DFT results

## 6R-PbI2 (space group R-3m), sheet, 1 layer
r2SCAN+rVV10 results
IP: 6.61 eV

## TiCrO4 (space group Pmn21), (100) surface, 4.4 Å film
WC results
IP: 5.06 eV